Computed values

Within DFT-r2SCAN, an O–Si defect pair (O_i–Si_Hf) in m-HfO2 (charge -2, at a 3-fold site of O, C1 symmetry, local vibrational mode: the 2nd highest of 3) is found to have a share of the mode's kinetic energy (on an O 1.65 Å from the defect's Si) of 0.36, a share of the mode's kinetic energy (on the defect's Si) of 0.28, a share of the mode's kinetic energy (on an O 1.67 Å from the defect's Si) of 0.22 and a share of the mode's kinetic energy (on an O 1.64 Å from the defect's Si) of 0.04.

C on Si's site in α-quartz SiO2 [P3221] (charge 0, C2 symmetry, local vibrational mode: the 5th highest of 6, in a phonon gap) was studied in DFT-r2SCAN, where its share of the mode's kinetic energy (on an O 1.40 Å from the defect's C, the lower in share of 2 such) equals 0.09, its share of the mode's kinetic energy (on a nearby Si, the 3rd highest in share of 4 such) equals 0.04 and its share of the mode's kinetic energy (on a nearby Si, the 4th highest in share of 4 such) equals 0.04.